Simulation summary

Task: estimate the PBEsol ΔSCF on r²SCAN+rVV10 geometries result for a C atom (in C4H10Al; bonded to 3 H and C; one of 2 alike) of the adsorbed product of the step O-H* + AlEt3 → O-AlEt2* + C2H6 on hydroxyl-covered monoclinic HfO₂(1̄11) with OH densities of 2.3 nm⁻² (terminal) and 2.3 nm⁻² (bridging) (at a coverage of 0.76/nm²) (remark: its lab check passed, but had no case like this; the product may have lower forms).
Answer: C 1s BE (vs. E_vac of the adsorbate-free surface, one-point calibration to experiment) 289.52 eV

Q: What does DFT (PBEsol) give for an isolated Cu adatom on one Ta layer pseudomorphic with W(110) (remark: the same calculation in r2SCAN+rVV10 missed its lab check on metal adatoms; the added element's arrangement is assumed)?
A: The adatom adsorption energy E_ads (gas-phase atom as zero, negative if bound) is -3.939 eV.

Q: What does r²SCAN+rVV10 give for the band of the antisymmetric Al-F stretch of F bonded to two Al (mixed with the motion of the slab's own bonds; skeletal bend at Al bonded to three F and three O; the lower in wavenumber of 2 such; 8 modes per cell) on fluorinated α-Al2O3(0001), with 15.3 bridging F per nm² (in-plane cell area of 1.4 nm²) (remark: not checked against measurements; less sure, as it couples to atoms that were held)?
A: The integrated IR absorption intensity per cell, polarised along the surface normal is 0.0 km/mol.

Task: estimate the ωB97M-V//PBE0-D3(BJ) result for the gas-phase reaction TiF(NMe2)3 → Ti(NMe2)3 + F.
Answer: ΔH_diss(298 K) of the bond 603.8 kJ mol⁻¹, ΔG_rxn at 298 K and 1 bar 562 kJ mol⁻¹, ΔG_rxn at 500 K and 1 bar 534 kJ mol⁻¹ and ΔG_rxn at 700 K and 1 bar 505 kJ mol⁻¹

Task: estimate the r²SCAN with HSE06 band edges result for the Pt(Si) defect in beta-trisilicon tetranitride (remark: spin-orbit coupling matters here, and is left out; less sure for a partly filled d or f shell; an unsure finite-size correction; the host's gap may be too narrow).
Answer: E(4-/3-) - E_VBM 4.37 eV and E_CBM - E(4-/3-) 1.39 eV

Q: What does DFT (PBEsol) give for rock salt AlN with Ca on 4.17% of the cation sites and Si on 4.17% of the cation sites (stress-free, one quasi-random Al44Ca2Si2N48 cell) (remark: the same calculation in r2SCAN+rVV10 missed its lab check)?
A: The energy difference from the wurtzite phase, E − E_wurtzite is 250.5 meV per formula unit.

Task: estimate the BEEF-vdW on rescaled rev-vdW-DF2 geometries result for W in place of one Mo atom 1.7 Å below the Si-terminated hexagonal MoSi2(10-11) surface (remark: the same calculation in rev-vdW-DF2 missed its lab check on pure metals).
Answer: reaction energy ΔE for host + W(s) → W-substituted host + Mo(s) 0.50 eV and E_seg (vs. equivalent site 4.6 Å deep, negative when this site is preferred) 0.00 eV

Task: estimate the HSE06 on r²SCAN geometries result for an O atom (bonded to 2 In and 1 Zn; 3.97 Å from the defect) at an O vacancy holding two H (charge +2; as one H on metal and a hydroxyl; the missing O was bonded to 2 In and 1 Ga; nearest metals Ga at 1.9 Å, In at 2.1 Å, In at 2.2 Å, Ga at 3.2 Å and Ga at 3.2 Å) in a-InGaZnO (In:Ga:Zn = 1:3:2) (remark: such values missed their lab check; a learned potential made the glass).
Answer: C_Q(¹⁷O) 6.25 MHz